[RPBE on r2SCAN+rVV10 geometries] a shorted capacitor of polar (Pca21) Hf0.5Zr0.5O2 (111) between Ru(0001) electrodes, 6 cation planes thick, ordered alloy, hcp Ru strained to fit the film, abrupt single-domain model, polarization counted from cubic fluorite, with 1/2 O removed for each outermost cation at its top interface, polarized away from the top interface (remark: not checked against measurements): Δ(E_CBM − E_F) at the top interface relative to the stoichiometric termination = -0.20 eV